Simulation summary

- Cd3Al2GaAs3Se3 [Cm]: r2SCAN+D4 (remark: doubtful: it includes the strain energy of another functional's geometry) ΔH_mix relative to CdAlAsSe (R3m) and CdGaAsSe (R3m) 1.042 meV per atom